Q: What does r2SCAN meta-GGA give for a pair made of the H interstitial and Nb incorporated on the Hf sublattice (H_i–Nb_Hf) in baddeleyite-type HfO2?
A: The binding energy (positive if they attract) (Nb_Hf(+1) + H_i(+1) → Nb_Hf–H_i(+2)) is -0.14 eV, the binding energy (positive if they attract) (Nb_Hf(0) + H_i(+1) → Nb_Hf–H_i(+1)) is 0.07 eV, the binding energy (positive if they attract) (Nb_Hf(+1) + H_i(-1) → Nb_Hf–H_i(0)) is 0.83 eV, the binding energy (positive if they attract) (Nb_Hf(0) + H_i(-1) → Nb_Hf–H_i(-1)) is 0.38 eV and the binding energy (positive if they attract) (Nb_Hf(-1) + H_i(-1) → Nb_Hf–H_i(-2)) is -0.12 eV.